Simulation summary

HISS gives the (100) facet of CaPdNiP₂ (I4̄m2, #119) (4.0 Å film) (remark: doubtful: it includes the strain energy of another functional's geometry) a specific surface energy of 0.95 J/m². optB88-vdW predicts that the (100) facet of SrO₂ (Immm, #71) (14.7 Å film) (remark: doubtful: it includes the strain energy of another functional's geometry) has a specific surface energy of 1.01 J/m². DFT-HSE06 predicts that the (11-20) surface of CaScBi2 (R-3m) (12.7 Å film) (remark: doubtful: it includes the strain energy of another functional's geometry) has a specific surface energy of 0.55 J/m². HISS predicts that the (001) facet of La₂GaN₃ (C2/c, #15) (5.9 Å film) (remark: doubtful: it includes the strain energy of another functional's geometry) has a specific surface energy of 1.46 J/m². r2SCAN+SOC predicts that the (010) facet of La₆PtSe₅ (C2/m, #12) (19.1 Å film) (remark: doubtful: it includes the strain energy of another functional's geometry) has a specific surface energy of 0.85 J/m². r2SCAN+SOC predicts that the (101̄0) facet of MgCdZnS₃ (P6₃mc, #186) (10.3 Å film) (remark: doubtful: it includes the strain energy of another functional's geometry) has a specific surface energy of 0.78 J/m². optPBE-vdW gives the (110) surface of CrMn2Co (P4/mmm) (8.1 Å film) (remark: doubtful: it includes the strain energy of another functional's geometry) a specific surface energy of 2.58 J/m². PET-OMat-S (machine-learned potential) gives the (010) facet of PdNi₂Ge₂ (Pm, #6) (9.2 Å film) a specific surface energy of 1.26 J/m². DFT-PBEsol predicts that the (110) surface of Sc4PdIn3 (P4/mmm) (9.3 Å film) has a specific surface energy of 1.19 J/m². DFT-PBEsol predicts that the (101̄0) facet of Pt₃Bi₄Te₂ (P31m, #157) (6.1 Å film) has a specific surface energy of 0.75 J/m². mBEEF gives the (100) surface of MgCd4S5 (I-4m2) (8.2 Å film) (remark: doubtful: it includes the strain energy of another functional's geometry) a specific surface energy of 0.44 J/m². HISS gives the (100) surface of TiRhPtZn (I-4m2) (10.0 Å film) (remark: doubtful: it includes the strain energy of another functional's geometry) a specific surface energy of 2.57 J/m². DFT-PBEsol gives the (110) surface of MgHf2Zr (P4mm) (8.8 Å film) a specific surface energy of 1.67 J/m². HSE12 predicts that the (001) facet of MnAl₂Ge (Cmcm, #63) (15.7 Å film) (remark: doubtful: it includes the strain energy of another functional's geometry) has a specific surface energy of 1.27 J/m². MEAM (force field) gives the (0001) facet of Fe₂Al (P3̄m1, #164) (5.1 Å film) a specific surface energy of 1.82 J/m². DFT-HSE06 predicts that the (101̄0) facet of CrIr₂Pd (R3̄m, #166) (7.7 Å film) (remark: doubtful: it includes the strain energy of another functional's geometry) has a specific surface energy of 2.47 J/m².